DFT results

AgCo$_2$F$_6$ in P-1, triclinic by r2SCAN+U → field gradient Vzz (Ag) -18.3 ×10²¹ V/m², field gradient's asymmetry (Ag) 0.34, field gradient Vzz (Co) 9.70 ×10²¹ V/m², field gradient's asymmetry (Co) 0.24, quadrupole coupling size (Co) 98.5 MHz, highest NQR line (Co) 21.0 MHz
Y$_2$NiZn$_3$ in Pmm2, orthorhombic by r2SCAN → field gradient Vzz (Ni) 5.40 ×10²¹ V/m², field gradient's asymmetry (Ni) 0.07, quadrupole coupling size (Ni) 21.1 MHz, highest NQR line (Ni) 10.6 MHz
Ce2GeCl2 in P-3m1 by r2SCAN+rVV10 → field gradient Vzz (Ge) -0.86 ×10²¹ V/m², field gradient's asymmetry (Ge) 0.00, quadrupole coupling size (Ge) 4.07 MHz, highest NQR line (Ge) 0.678 MHz, field gradient Vzz (Cl) -1.42 ×10²¹ V/m², field gradient's asymmetry (Cl) 0.00
CaAg$_2$Au$_4$Sn in R-3m, rhombohedral by r2SCAN → field gradient Vzz (Sn) -4.21 ×10²¹ V/m², field gradient's asymmetry (Sn) 0.00
MnIrZn$_2$ in I4/mmm, tetragonal by r2SCAN → field gradient Vzz (Mn) 6.23 ×10²¹ V/m², field gradient's asymmetry (Mn) 0.00, quadrupole coupling size (Mn) 49.7 MHz, highest NQR line (Mn) 14.9 MHz, field gradient Vzz (Zn) -4.08 ×10²¹ V/m², field gradient's asymmetry (Zn) 0.00
NdIr$_4$B$_4$ in P4$_2$/n, tetragonal by r2SCAN → field gradient Vzz (B) 1.34 ×10²¹ V/m², field gradient's asymmetry (B) 0.69, quadrupole coupling size (B) 1.31 MHz, highest NQR line (B) 0.706 MHz
Na3YI6 in C2 by r2SCAN+rVV10 → field gradient Vzz (Y) -0.85 ×10²¹ V/m², field gradient's asymmetry (Y) 0.61
C$_8$H$_4$CaO$_4$ in P2$_1$/c, monoclinic by r2SCAN+rVV10 → field gradient Vzz (Ca) -1.64 ×10²¹ V/m², field gradient's asymmetry (Ca) 0.58, quadrupole coupling size (Ca) 1.62 MHz, highest NQR line (Ca) 0.334 MHz
CuPuSnS$_3$ in P2$_1$/m, monoclinic by r2SCAN → field gradient Vzz (Cu) -1.08 ×10²¹ V/m², field gradient's asymmetry (Cu) 0.92, quadrupole coupling size (Cu) 5.77 MHz, highest NQR line (Cu) 3.26 MHz, field gradient Vzz (Sn) -8.32 ×10²¹ V/m², field gradient's asymmetry (Sn) 0.07
Y$_2$Mo$_4$Cu$_3$C$_3$ in C2/c, monoclinic by r2SCAN → field gradient Vzz (Y) 9.76 ×10²¹ V/m², field gradient's asymmetry (Y) 0.21
PbInVCl$_6$ in P312, trigonal by r2SCAN+U+rVV10 → field gradient Vzz (V) 7.26 ×10²¹ V/m², field gradient's asymmetry (V) 0.00, quadrupole coupling size (V) 9.12 MHz, highest NQR line (V) 1.96 MHz, field gradient Vzz (Cl) -8.06 ×10²¹ V/m², field gradient's asymmetry (Cl) 0.87
Cu$_2$MgTiSe$_4$ in I-42m, tetragonal by r2SCAN → field gradient Vzz (Cu) -0.59 ×10²¹ V/m², field gradient's asymmetry (Cu) 0.00, quadrupole coupling size (Cu) 3.15 MHz, highest NQR line (Cu) 1.57 MHz, field gradient Vzz (Mg) 0.40 ×10²¹ V/m², field gradient's asymmetry (Mg) 0.00
Co$_3$Ti(PO$_4$)$_4$ in Pm, monoclinic by r2SCAN+U → field gradient Vzz (Ti) 5.83 ×10²¹ V/m², field gradient's asymmetry (Ti) 0.73, quadrupole coupling size (Ti) 34.8 MHz, highest NQR line (Ti) 7.04 MHz
Ag$_6$MgBr$_8$ in Fm-3m, cubic by r2SCAN+rVV10 → field gradient Vzz (Ag) 0.65 ×10²¹ V/m², field gradient's asymmetry (Ag) 0.85, field gradient Vzz (Mg) 0.00 ×10²¹ V/m²
Ag$_6$TeSe$_2$ in C2/c, monoclinic by r2SCAN → field gradient Vzz (Te) -25.8 ×10²¹ V/m², field gradient's asymmetry (Te) 0.05, field gradient Vzz (Se) 6.49 ×10²¹ V/m², field gradient's asymmetry (Se) 0.49
ScFeRh$_2$Sb$_2$ in Pmn2$_1$, orthorhombic by r2SCAN → field gradient Vzz (Sc) 0.90 ×10²¹ V/m², field gradient's asymmetry (Sc) 0.07, quadrupole coupling size (Sc) 4.81 MHz, highest NQR line (Sc) 1.03 MHz, field gradient Vzz (Fe) -0.95 ×10²¹ V/m², field gradient's asymmetry (Fe) 0.16
Fe$_3$RhAs$_4$ in Pm, monoclinic by r2SCAN → field gradient Vzz (Rh) 1.15 ×10²¹ V/m², field gradient's asymmetry (Rh) 0.79
AgZrGe$_2$O$_7$ in C2, monoclinic by r2SCAN → field gradient Vzz (Ag) -11.6 ×10²¹ V/m², field gradient's asymmetry (Ag) 0.15, field gradient Vzz (Zr) 6.52 ×10²¹ V/m², field gradient's asymmetry (Zr) 0.29, quadrupole coupling size (Zr) 27.8 MHz, highest NQR line (Zr) 8.19 MHz
RuIr3 in Pm-3m by r2SCAN → field gradient Vzz (Ru) 0.00 ×10²¹ V/m²
SrY2S4 in I-42d by r2SCAN → field gradient Vzz (S) 2.44 ×10²¹ V/m², field gradient's asymmetry (S) 0.66, quadrupole coupling size (S) 4.10 MHz, highest NQR line (S) 2.19 MHz
ScZr2TiCo2 in Ibam by r2SCAN → field gradient Vzz (Sc) -1.68 ×10²¹ V/m², field gradient's asymmetry (Sc) 0.97, quadrupole coupling size (Sc) 8.93 MHz, highest NQR line (Sc) 1.72 MHz, field gradient Vzz (Zr) 7.04 ×10²¹ V/m², field gradient's asymmetry (Zr) 0.07
YAsS in Pnma, orthorhombic by r2SCAN → field gradient Vzz (S) -2.60 ×10²¹ V/m², field gradient's asymmetry (S) 0.17, quadrupole coupling size (S) 4.37 MHz, highest NQR line (S) 2.20 MHz
LaYRhGe in Amm2, orthorhombic by r2SCAN → field gradient Vzz (La) 21.2 ×10²¹ V/m², field gradient's asymmetry (La) 0.05, quadrupole coupling size (La) 106 MHz, highest NQR line (La) 22.7 MHz, field gradient Vzz (Y) -1.83 ×10²¹ V/m², field gradient's asymmetry (Y) 0.71
YbCu$_4$Ga$_8$ in I4/mmm, tetragonal by r2SCAN → field gradient Vzz (Cu) -1.89 ×10²¹ V/m², field gradient's asymmetry (Cu) 0.36, quadrupole coupling size (Cu) 10.1 MHz, highest NQR line (Cu) 5.15 MHz